DFT results

IrPtSi2 (Pmc21), neutral V_Si defect (next to 4 Ir, 2 Pt and 2 Si), 32-atom cell, from the pure elements | vdW-DF-C09 (remark: doubtful: it includes the strain energy of another functional's geometry) | defect formation energy: 3.31 eV